Calculated properties

Formula  Case  Functional  Remark  net per-cycle Rh growth at 100 °C [atoms/nm²]
thermally activated rhodium ALD on (100)-oriented Rh with (η5-C5H5)Rh(η2-C2H4)2, O3 and H2 pulsed in that order  doses: 10 Pa for 2 s then 100 Pa for 10 s then 100 Pa for 10 s, with 5 s purges  a mean-field microkinetic model on optB88-vdW//rev-vdW-DF2 (worse than guessing on published processes)  this model missed its lab check; the precursor already loosens a ligand as it lands; the model has no sink for the precursor's carbon, so any that stays limits growth; saturation is unsure, as dense layers rebuild the surface; no growth of Rh; that may be false, as this functional puts deposition too far uphill  0.00